DFT results

amorphous InGaZnO<sub>4</sub> quenched at 270 K/ps, O atom (bonded to 2 In and 1 Zn; 3.97 Å from the defect) at an O vacancy (charge +2; the missing O was bonded to 2 In and 1 Zn; nearest metals Zn at 2.0 Å, In at 2.0 Å, In at 2.6 Å, Ga at 3.1 Å and Ga at 3.2 Å) by LAK on r2SCAN geometries (remark: such values missed their lab check; a learned potential made the glass) -> ¹⁷O QCC (C_Q) 2.99 MHz
amorphous In-Ga-O with In:Ga = 2:1, In atom (bonded to 5 O and 1 H; to 6 O without the defect; 2.00 Å from the defect) at an O vacancy holding one H (charge -1; as H on metal; the missing O was bonded to 3 In and 1 Ga; nearest metals In at 1.7 Å, Ga at 2.2 Å, In at 2.2 Å, Ga at 2.5 Å and Ga at 3.5 Å) by HSE06 on r2SCAN geometries (remark: such values missed their lab check, which had only other elements; a learned potential made the glass; metals trap two of the electrons, and in HSE06 such forms are almost never as stable as charge +1) -> QCC C_Q for In-115 275 MHz
tetragonal Hf<sub>0.5</sub>Zr<sub>0.5</sub>O<sub>2</sub> (P42/nmc) whose O sites are 1.56% vacant, uncompensated, clamped to the polar phase's (001) plane at -2% biaxial strain, in its own lowest orientation, one quasi-random Hf16Zr16O63 cell by LDA (remark: not checked against measurements) -> ⟨ε<sub>∞</sub>⟩ 5.66
θ-TaN(0001), with a full layer of NH in the places of the next N, Cl atom (in Cl3Hf; bonded to Hf; accepting an H bond from N; one of 3 alike) of the adsorbed product of the step N-H* + HfCl4 → N-HfCl3* + HCl, coverage 1.12 per nm² by r2SCAN ΔSCF on r2SCAN+rVV10 geometries (remark: not checked against measurements; an idealized termination; the slab is probably too thin, so it may be 0.4 eV off; the product may have lower forms) -> Cl 2p3/2 CLS vs. Hf-bonded Cl in gas-phase HfCl<sub>4</sub> (WF of the adsorbate-free surface added) -5.21 eV, initial-state contribution to the Cl 2p3/2 core-level shift relative to Cl bonded to Hf in gas-phase HfCl<sub>4</sub>, with the work function of the adsorbate-free surface added -3.44 eV, final-state relaxation contribution to the Cl 2p3/2 chemical shift from chlorine bonded to hafnium in the free HfCl<sub>4</sub> molecule, vacuum-referenced by adding the adsorbate-free surface's work function -1.77 eV